Relaxed structures from a DFT study of Be on Al's site at the Al core of the 90° Shockley partial in AlAs (F-43m)

They can include metastable forms and reference structures, such as a clean host or a free molecule. Learned potentials proposed many of the starting structures, and made any amorphous part.

The defect in the dipole's cell (Al287As288Be, charge -1), relaxed in r2SCAN:
576
Lattice="19.6482 -19.728 0.0167 22.0094 19.728 -0.0284 0 0 16.0645" pbc="T T T"
As 10.987 -10.269 0.014
As 17.977 -10.271 0.01
As 24.899 -10.255 0.003
Al 20.301 -9.45 0.011
Al 27.207 -9.446 0.002
As 20.344 -6.987 0.018
As 27.23 -6.996 0.016
Al 15.716 -6.152 0.008
Al 22.667 -6.156 0.019
Al 29.542 -6.203 0.034
Al 8.607 -6.131 0.007
As 15.849 -3.69 0.008
As 22.801 -3.694 0.024
As 29.603 -3.745 0.03
Al 18.216 -2.87 0.021
Al 25.134 -2.861 0.024
As 3.515 -0.404 0.002
As 18.568 -0.425 0.014
Al 20.904 0.419 0.02
As 21.192 2.873 0.016
As 14.409 3.026 0.014
Al 23.529 3.707 0.018
Al 9.871 3.809 -0.002
Al 16.697 3.767 0.023
As 30.645 6.125 0.012
As 16.755 6.205 0.019
As 23.635 6.17 0.01
Al 12.161 7.009 0.005
Al 19.054 7.01 0.012
Al 25.969 6.982 0.013
Al 32.986 6.963 -0.008
As 12.15 9.442 0.008
As 19.068 9.46 0.007
As 25.999 9.451 -0.001
Al 14.466 10.204 0.017
Al 21.369 10.291 -0.003
Al 28.326 10.274 0.003
As 14.447 12.634 0.032
As 28.298 12.745 -0.014
As 21.327 12.75 -0.015
Al 16.725 13.488 -0.02
Al 23.635 13.575 -0.019
Al 30.635 3.64 0.059
Al 31.931 -3.028 0.163
Al 13.978 0.631 0.291
As 32.484 -0.621 0.549
Al 11.675 0.628 1.46
As 34.781 -0.625 1.687
As 12.266 -3.594 1.886
As 22.014 19.312 1.944
As 16.972 -16.85 1.999
Al 19.282 -16.021 2.003
As 19.172 -13.56 2.01
As 26.061 -13.51 1.996
Al 14.469 -12.772 2.014
Al 21.482 -12.735 2.01
As 14.474 -10.283 2.013
As 21.455 -10.275 2.015
As 28.331 -10.257 2.013
Al 16.809 -9.451 2.02
Al 30.643 -9.492 2.03
Al 9.825 -9.41 2.028
Al 23.763 -9.439 2.017
As 30.631 -7.064 2.041
As 16.856 -6.978 2.029
As 23.801 -6.983 2.023
As 9.837 -6.91 2.015
Al 19.198 -6.159 2.028
Al 26.112 -6.157 2.026
Al 12.191 -6.082 1.964
As 5.035 -3.671 2.016
As 19.337 -3.695 2.038
As 26.226 -3.701 2.032
Al 35.14 -3.05 1.979
Al 21.688 -2.858 2.034
Al 7.356 -2.793 2.042
Al 14.707 -2.824 2.003
As 22.044 -0.409 2.023
As 28.858 -0.443 2.025
Al 4.647 0.428 2.029
Al 24.426 0.414 2.006
Al 39.319 0.421 1.96
As 4.223 2.873 1.99
As 10.975 2.948 1.965
As 17.77 2.87 2.027
As 24.698 2.872 2.014
Al 34.172 3.566 1.997
Al 20.075 3.707 2.028
Al 27.074 3.659 2.031
Al 6.474 3.775 1.973
Al 13.242 3.817 2
As 27.142 6.139 2.014
As 34.146 6.075 1.989
As 13.298 6.246 2.025
As 20.178 6.166 2.019
Al 29.488 6.949 2.039
Al 8.705 7.038 1.98
Al 15.611 6.999 2.028
Al 22.491 7 2.018
As 15.614 9.436 2.034
As 29.512 9.442 2.011
As 22.522 9.463 2.007
Al 17.909 10.264 2.015
Al 24.84 10.29 2.005
As 17.866 12.715 2.007
As 24.81 12.756 1.993
Al 20.155 13.558 1.993
Al 27.131 13.59 1.997
As 20.039 16.014 1.974
Al 22.324 16.855 1.968
Al 32.947 -6.347 2.072
Al 28.548 -2.895 2.054
As 15.267 -0.425 2.088
As 7.032 -0.336 2.125
Al 17.544 0.41 2.054
As 31.749 2.8 2.085
As 32.918 -3.95 2.154
Al 31.151 0.391 2.306
As 11.812 -0.402 3.729
Al 11.19 -2.774 3.944
As 38.093 -0.416 3.903
Al 35.622 0.341 3.873
As 20.438 -16.85 4.012
Al 22.734 -16.015 4.018
As 15.664 -13.587 4.015
As 22.631 -13.558 4.019
Al 17.99 -12.752 4.017
Al 24.924 -12.717 4.02
As 10.988 -10.286 4.027
As 17.976 -10.284 4.022
As 24.896 -10.266 4.025
Al 20.3 -9.456 4.024
Al 13.31 -9.415 4.015
Al 27.197 -9.444 4.024
As 20.349 -6.993 4.03
As 27.214 -7.003 4.035
As 13.335 -6.92 4.004
Al 22.671 -6.155 4.033
Al 29.521 -6.212 4.047
Al 15.694 -6.13 4.035
Al 8.679 -6.015 4.026
As 36.27 -3.757 4.03
As 22.81 -3.697 4.037
As 8.708 -3.492 4.027
Al 3.788 -2.874 4.01
Al 18.186 -2.857 4.041
As 3.442 -0.421 3.982
As 25.493 -0.414 4.042
Al 1.117 0.422 3.976
Al 20.913 0.417 4.047
As 35.417 2.812 3.983
As 14.328 2.866 3.985
As 21.208 2.872 4.029
As 7.561 3.021 3.995
Al 16.628 3.691 4.025
Al 23.545 3.703 4.025
Al 37.755 3.666 3.973
Al 9.854 3.81 3.978
As 16.724 6.147 4.031
As 9.855 6.248 3.976
As 23.649 6.171 4.018
Al 32.984 6.941 4.009
Al 12.154 7.035 4.024
Al 19.028 6.976 4.024
Al 25.982 6.993 4.017
As 19.053 9.432 4.018
As 12.149 9.466 4.027
As 26.021 9.47 4.008
Al 14.465 10.222 4.049
Al 21.354 10.272 4.013
Al 28.353 10.31 4.012
As 21.312 12.731 4
As 28.358 12.802 3.998
Al 16.711 13.52 4.019
Al 23.617 13.559 3.996
As 23.496 16.017 3.98
Al 18.866 16.869 3.968
As 29.558 -3.783 4.072
As 15.798 -3.66 4.054
Al 31.839 -2.961 4.13
Al 25.141 -2.858 4.052
As 32.279 -0.622 4.109
As 18.565 -0.414 4.101
Al 14.103 0.395 4.071
As 28.216 2.829 4.058
Al 30.618 3.593 4.122
As 30.647 6.092 4.063
As 14.443 12.649 4.075
Al 27.881 0.356 4.153
Al 8.047 0.622 4.238
Al 10.352 0.616 5.39
Al 39.28 0.408 5.914
As 10.979 2.943 5.947
As 21.996 19.315 5.949
As 16.946 -16.859 6.012
Al 19.262 -16.029 6.018
As 19.162 -13.566 6.027
As 26.061 -13.514 6.038
Al 14.49 -12.747 6.024
Al 21.474 -12.739 6.029
As 14.481 -10.267 6.02
As 21.449 -10.278 6.034
As 28.338 -10.255 6.028
Al 16.816 -9.451 6.028
Al 30.646 -9.469 6.047
Al 9.823 -9.415 6.033
Al 23.758 -9.441 6.034
As 16.862 -6.984 6.031
As 23.796 -6.986 6.043
As 9.834 -6.916 6.031
Al 19.2 -6.165 6.036
Al 26.109 -6.158 6.046
Al 12.181 -6.07 6.028
As 5.004 -3.705 6.008
As 19.332 -3.706 6.039
As 12.239 -3.578 6.038
Al 21.677 -2.869 6.038
Al 35.127 -2.906 6.035
Al 7.311 -2.809 6.014
As 34.875 -0.456 6.024
As 22.01 -0.42 6.049
Al 4.468 0.417 6.026
Al 24.344 0.422 6.03
As 4.211 2.879 6.012
As 17.743 2.861 6.036
As 24.675 2.878 6.038
Al 34.231 3.63 6.029
Al 13.266 3.736 5.995
Al 20.063 3.691 6.031
Al 27.04 3.693 6.042
Al 6.476 3.768 6.023
As 34.18 6.118 6.014
As 13.29 6.184 6.013
As 20.171 6.153 6.03
As 27.127 6.164 6.032
Al 8.708 7.034 5.989
Al 15.595 6.977 6.038
Al 22.487 6.985 6.025
Al 29.475 6.964 6.049
As 22.516 9.448 6.018
As 29.507 9.452 6.025
Al 17.906 10.246 6.025
Al 24.834 10.272 6.014
As 17.87 12.693 6.014
As 24.797 12.736 6.002
Al 20.151 13.558 6.005
Al 27.116 13.565 5.998
As 20.031 16.017 5.979
Al 22.316 16.857 5.983
As 30.642 -7.037 6.056
Al 32.943 -6.259 6.093
As 32.907 -3.833 6.145
As 26.228 -3.71 6.059
Al 14.655 -2.801 6.078
Al 28.527 -2.807 6.065
As 29.113 -0.454 6.087
As 6.742 -0.407 6.056
Al 17.372 0.416 6.097
As 31.899 2.759 6.132
As 15.609 9.419 6.051
As 14.985 -0.355 6.217
Al 32.45 0.315 6.289
As 10.185 -0.402 7.689
Al 10.821 -2.782 7.943
Al 27.784 0.368 7.911
Al 36.009 0.404 7.938
Al 9.866 3.794 7.938
As 20.43 -16.854 8.027
Al 22.727 -16.021 8.035
As 15.676 -13.558 8.035
As 22.629 -13.561 8.037
Al 18 -12.736 8.037
Al 24.92 -12.707 8.041
As 10.981 -10.284 8.043
As 17.974 -10.272 8.041
As 24.898 -10.258 8.044
Al 20.298 -9.451 8.042
Al 13.312 -9.436 8.032
Al 27.206 -9.45 8.042
As 13.354 -6.952 8.02
As 20.337 -6.99 8.049
Al 15.709 -6.156 8.042
Al 22.658 -6.159 8.047
Al 8.602 -6.129 8.039
As 36.285 -3.798 8.01
As 8.505 -3.667 8.038
As 15.837 -3.695 8.046
Al 3.802 -2.873 8.022
Al 25.101 -2.859 8.039
As 25.419 -0.413 8.046
As 38.31 -0.435 7.992
Al 1.087 0.416 8.016
Al 7.892 0.42 8.036
Al 20.876 0.417 8.044
As 28.188 2.832 8.043
As 35.473 2.834 8.033
As 7.622 2.89 7.999
As 21.185 2.869 8.047
As 14.399 3.007 8.029
Al 23.523 3.703 8.042
Al 37.787 3.705 8.007
Al 16.687 3.753 8.044
As 9.849 6.229 7.989
As 16.751 6.193 8.046
As 23.631 6.166 8.039
Al 32.972 6.944 8.017
Al 12.157 7.002 8.014
Al 19.05 7 8.039
Al 25.964 6.982 8.04
As 12.152 9.436 8.024
As 25.996 9.449 8.029
As 19.064 9.45 8.035
Al 21.365 10.28 8.025
Al 28.325 10.269 8.032
As 21.319 12.738 8.013
As 28.295 12.738 8.014
Al 16.72 13.491 8.021
Al 23.624 13.562 8.009
As 23.506 16.02 7.991
Al 18.886 16.829 8.003
As 27.228 -7.002 8.052
Al 29.535 -6.202 8.063
As 29.588 -3.755 8.067
As 22.778 -3.702 8.054
Al 18.202 -2.876 8.052
As 3.417 -0.426 8.052
As 18.543 -0.431 8.065
Al 30.593 3.576 8.089
As 30.638 6.081 8.052
Al 14.457 10.23 8.055
As 14.43 12.669 8.085
Al 31.9 -3.027 8.217
Al 13.959 0.611 8.304
As 32.409 -0.618 8.682
Al 11.607 0.66 9.36
As 34.724 -0.614 9.758
As 12.233 -3.549 9.918
As 10.98 2.972 9.932
As 16.982 -16.844 10.033
Al 19.289 -16.015 10.04
As 19.172 -13.557 10.043
As 26.067 -13.547 10.035
Al 14.466 -12.771 10.043
Al 21.482 -12.736 10.045
As 14.468 -10.284 10.043
As 21.45 -10.277 10.048
As 28.337 -10.286 10.045
Al 30.65 -9.518 10.05
As 9.837 -6.917 10.041
Al 12.178 -6.053 9.996
As 5.017 -3.683 10.04
Al 35.142 -3.035 10.022
Al 14.686 -2.833 10.038
As 28.759 -0.459 9.992
Al 4.601 0.411 10.028
Al 24.297 0.434 10.036
Al 39.362 0.432 10.001
As 4.233 2.866 10.016
Al 34.18 3.572 10.029
Al 6.508 3.731 10.011
Al 27.045 3.681 10.05
Al 13.246 3.825 10.005
As 34.137 6.076 10.023
As 13.294 6.25 10.043
As 20.172 6.157 10.049
Al 8.71 7.003 10.007
Al 22.485 6.993 10.046
As 29.51 9.438 10.04
As 22.517 9.456 10.037
Al 17.911 10.253 10.045
Al 24.834 10.283 10.035
As 17.873 12.702 10.037
As 24.804 12.748 10.022
Al 20.16 13.545 10.026
Al 27.123 13.581 10.021
As 20.05 16.001 10.007
Al 22.332 16.847 10.004
As 22.029 19.304 10.013
Al 16.806 -9.455 10.051
Al 9.823 -9.415 10.052
Al 23.756 -9.445 10.051
As 30.641 -7.092 10.054
As 16.849 -6.983 10.062
As 23.787 -6.991 10.054
Al 32.935 -6.307 10.137
Al 19.189 -6.166 10.059
Al 26.098 -6.175 10.052
As 19.317 -3.704 10.072
As 26.186 -3.719 10.051
Al 21.66 -2.866 10.06
Al 28.497 -2.918 10.058
Al 7.33 -2.797 10.073
As 15.197 -0.426 10.146
As 21.956 -0.413 10.07
Al 17.497 0.405 10.105
As 31.744 2.763 10.149
As 17.752 2.861 10.057
As 24.669 2.881 10.056
Al 20.063 3.697 10.059
As 27.128 6.154 10.051
Al 29.481 6.944 10.061
Al 15.609 6.995 10.051
As 15.613 9.433 10.058
As 6.977 -0.349 10.155
As 32.89 -3.878 10.252
Al 31.021 0.385 10.429
As 11.566 -0.332 11.769
As 38.137 -0.423 11.929
Al 35.746 0.408 11.853
As 20.451 -16.851 12.045
Al 22.749 -16.026 12.045
As 15.673 -13.569 12.046
Al 17.999 -12.744 12.049
Al 24.925 -12.738 12.046
Al 13.309 -9.409 12.043
As 13.331 -6.913 12.028
Al 8.673 -6.04 12.05
As 29.48 -3.92 12.049
As 36.288 -3.775 12.048
As 8.691 -3.528 12.041
Al 3.797 -2.874 12.042
Al 11.136 -2.774 11.988
As 3.476 -0.419 12.038
Al 1.151 0.425 12.028
Al 27.69 0.405 11.977
Be 7.437 0.678 12.04
As 7.592 2.865 12.023
As 14.298 2.876 12.014
As 35.452 2.854 12.012
Al 9.857 3.725 11.955
Al 37.79 3.694 12.002
As 9.846 6.177 12.012
Al 12.141 7.006 12.048
Al 32.981 6.951 12.037
As 19.055 9.423 12.049
As 26.015 9.475 12.043
Al 21.357 10.266 12.046
Al 28.347 10.31 12.04
As 21.321 12.725 12.033
As 28.351 12.798 12.026
Al 16.721 13.499 12.047
Al 23.624 13.556 12.029
As 23.507 16.015 12.014
Al 18.884 16.85 11.998
As 22.63 -13.57 12.051
As 10.985 -10.28 12.058
As 17.976 -10.28 12.054
As 24.884 -10.29 12.055
Al 20.299 -9.457 12.056
Al 27.187 -9.489 12.052
As 27.183 -7.054 12.06
As 20.341 -6.997 12.061
Al 29.5 -6.334 12.061
Al 22.659 -6.163 12.06
Al 15.693 -6.131 12.069
As 15.791 -3.662 12.087
As 22.781 -3.705 12.064
Al 18.178 -2.862 12.079
Al 25.102 -2.875 12.057
As 18.532 -0.416 12.147
As 25.375 -0.419 12.052
Al 13.989 0.415 12.093
Al 20.876 0.421 12.103
As 28.198 2.838 12.078
As 21.192 2.873 12.068
Al 30.616 3.612 12.149
Al 16.618 3.683 12.055
Al 23.525 3.713 12.061
As 16.718 6.139 12.057
As 30.64 6.103 12.094
As 23.639 6.178 12.056
Al 19.026 6.968 12.056
Al 25.972 7.001 12.053
As 12.14 9.44 12.058
Al 14.461 10.199 12.073
As 14.45 12.629 12.1
Al 31.701 -3.052 12.25
As 31.174 -0.633 12.757
As 28.896 -0.613 13.851
As 34.843 -0.483 13.886
As 6.978 -0.341 13.948
Al 10.923 0.644 13.865
As 16.96 -16.853 14.042
Al 19.278 -16.027 14.05
As 14.488 -10.254 14.048
As 5.029 -3.682 14.043
Al 35.129 -2.946 14.034
Al 7.343 -2.797 14.017
Al 4.606 0.42 14.034
Al 39.307 0.419 13.952
As 4.24 2.873 14.038
As 10.984 3.025 14.021
Al 6.511 3.746 14.025
Al 13.31 3.777 14.046
As 34.192 6.157 14.042
Al 8.713 7.009 14.022
As 17.883 12.689 14.044
As 24.809 12.749 14.038
Al 20.162 13.556 14.036
Al 27.13 13.58 14.032
As 20.048 16.017 14.01
Al 22.333 16.858 14.016
As 22.019 19.316 13.988
As 19.164 -13.566 14.059
As 26.069 -13.536 14.059
Al 14.506 -12.73 14.056
Al 21.476 -12.745 14.059
As 21.443 -10.285 14.066
As 28.339 -10.278 14.059
Al 23.749 -9.455 14.061
Al 30.648 -9.495 14.085
Al 9.825 -9.414 14.066
Al 16.823 -9.445 14.062
As 30.64 -7.063 14.091
As 16.867 -6.981 14.063
As 23.776 -7.002 14.07
As 9.834 -6.918 14.062
Al 32.947 -6.306 14.115
Al 19.204 -6.164 14.07
Al 26.088 -6.205 14.071
Al 12.181 -6.078 14.056
As 26.159 -3.755 14.073
As 19.338 -3.706 14.073
As 12.238 -3.579 14.057
Al 28.475 -3.032 14.054
Al 21.681 -2.867 14.078
Al 14.653 -2.8 14.112
As 22.019 -0.419 14.089
Al 17.345 0.423 14.133
Al 24.344 0.437 14.078
As 17.731 2.866 14.072
As 24.669 2.888 14.071
Al 20.055 3.695 14.071
Al 27.029 3.698 14.065
Al 34.271 3.686 14.057
As 13.29 6.211 14.054
As 20.169 6.157 14.067
As 27.125 6.167 14.064
Al 15.606 6.975 14.068
Al 22.485 6.992 14.064
Al 29.469 6.982 14.078
As 15.617 9.411 14.074
As 22.52 9.456 14.056
As 29.504 9.464 14.055
Al 17.913 10.242 14.055
Al 24.838 10.282 14.052
As 32.915 -3.874 14.168
As 14.93 -0.341 14.229
As 31.941 2.829 14.158
Al 32.615 0.437 14.397
As 10.206 -0.452 15.884
Al 35.959 0.383 15.874
As 13.364 -6.956 16.044
As 36.288 -3.797 16.024
Al 10.855 -2.856 15.999
As 25.559 -0.415 16.02
As 38.275 -0.434 15.987
Al 1.143 0.42 16.038
Al 27.954 0.413 16.02
As 35.469 2.824 16.047
As 7.624 2.918 16.044
As 28.239 2.861 16.046
Al 37.789 3.697 16.036
As 9.852 6.239 16.038
As 23.525 16.036 16.028
Al 18.888 16.831 16.02
As 20.443 -16.854 16.057
Al 22.739 -16.024 16.059
As 15.676 -13.562 16.067
As 22.634 -13.563 16.066
Al 18 -12.738 16.071
Al 24.922 -12.704 16.058
Al 13.321 -9.435 16.063
As 8.514 -3.666 16.061
Al 3.827 -2.86 16.06
Al 7.912 0.465 16.054
